Simulation summary

When F diffusion along the Σ9 (114)[1-10] symmetric tilt grain boundary in fcc Rh is calculated with RPBE (remark: the same calculation in r2SCAN missed its lab check), the activation enthalpy of diffusion in the [1-10] direction, including any defect formation enthalpy is 1.02 eV, the activation enthalpy of diffusion in the [22-1] direction, including any defect formation enthalpy is 2.07 eV, the minimum activation energy over directions, referenced to bulk diffusion is -1.31 eV and the difference between grain-boundary and bulk activation energies plus segregation energy (lowest-barrier direction) is -2.07 eV.

We ran RPBE on C diffusion along the coincidence-site-lattice interface between Rh(111) and N-terminated WC-structured TaN(0001) (16:13 coincidence cell, rotation angle 13.9°, TaN strained by 1.5% and 1.5%) (remark: the same calculation in r2SCAN missed its lab check; an idealized interface) and found that its activation enthalpy of diffusion in the [-101] direction, including any defect formation enthalpy is 1.42 eV, its activation enthalpy of diffusion in the [1-21] direction, including any defect formation enthalpy is 1.42 eV, its minimum activation energy over directions, referenced to bulk diffusion is -0.12 eV and its difference between grain-boundary and bulk activation energies plus segregation energy (lowest-barrier direction) is -0.49 eV.

When Co diffusion in bulk fcc Ir is calculated with r²SCAN (remark: this method missed its lab check), the sum of migration energy and any defect formation energy is 4.07 eV.

When Th diffusion along the coincidence-site-lattice interface between Ir(111) and Ta-terminated WC-structured TaN(0001) (16:13 coincidence cell, rotation angle 13.9°, TaN strained by 2.7% and 2.7%) is calculated with r²SCAN (remark: this method missed its lab check; an idealized interface), the activation enthalpy of diffusion in the [-101] direction, including any defect formation enthalpy is 2.66 eV, the activation enthalpy of diffusion in the [1-21] direction, including any defect formation enthalpy is 2.66 eV, the minimum activation energy over directions, referenced to bulk diffusion is -0.33 eV and the difference between grain-boundary and bulk activation energies plus segregation energy (lowest-barrier direction) is -1.00 eV.

We ran RPBE on O diffusion along the coincidence interface of Ru(0001) with Si-terminated 3C-SiC(111) (matched at 4:3 surface cells, rotated by 30°, SiC strained by 1.4% and 1.4%) (remark: the same calculation in r2SCAN missed its lab check; an idealized interface) and found that its activation enthalpy of diffusion in the [2-1-10] direction, including any defect formation enthalpy is 1.49 eV, its activation enthalpy of diffusion in the [01-10] direction, including any defect formation enthalpy is 1.49 eV, its minimum activation energy over directions, referenced to bulk diffusion is 0.50 eV and its difference between grain-boundary and bulk activation energies plus segregation energy (lowest-barrier direction) is -2.09 eV.

We ran r²SCAN on bulk diffusion of Ti in fcc Cu (remark: this method missed its lab check) and found that its sum of migration energy and any defect formation energy is 1.87 eV.

When bulk diffusion of Te in fcc Ag is calculated with r²SCAN (remark: this method missed its lab check), the sum of migration energy and any defect formation energy is 1.19 eV.

We ran RPBE on W self-diffusion along the coherent interface of W(001) with TiN(001) (matched at 1:1 surface cells, rotated by 0°, TiN strained by 5.9% and 5.9%) (remark: the same calculation in r2SCAN missed its lab check; an idealized interface) and found that its activation enthalpy of diffusion in the [010] direction, including any defect formation enthalpy is 5.12 eV, its activation enthalpy of diffusion in the [-100] direction, including any defect formation enthalpy is 5.12 eV and its minimum activation energy over directions, referenced to bulk diffusion is 0.24 eV.

We ran PBEsol on Ge solute diffusion in the bcc Mo lattice (remark: the same calculation in r2SCAN missed its lab check) and found that its sum of migration energy and any defect formation energy is 4.04 eV.

We ran PBEsol on N diffusion along the Σ3(112)[1-10] symmetric tilt GB in bcc Ta (remark: the same calculation in r2SCAN missed its lab check) and found that its activation enthalpy of diffusion in the [1-10] direction, including any defect formation enthalpy is 2.06 eV, its activation enthalpy of diffusion in the [11-1] direction, including any defect formation enthalpy is 2.04 eV, its minimum activation energy over directions, referenced to bulk diffusion is 0.49 eV and its difference between grain-boundary and bulk activation energies plus segregation energy (lowest-barrier direction) is 0.07 eV.

When Ru self-diffusion along the coincidence interface of Ru(0001) with N-terminated TiN(111) (matched at 16:13 surface cells, rotated by 13.9°, TiN strained by 0.3% and 0.3%) is calculated with PBEsol (remark: the same calculation in r2SCAN missed its lab check; an idealized interface), the activation enthalpy of diffusion in the [2-1-10] direction, including any defect formation enthalpy is 3.53 eV, the activation enthalpy of diffusion in the [01-10] direction, including any defect formation enthalpy is 3.53 eV and the minimum activation energy over directions, referenced to bulk diffusion is -2.04 eV.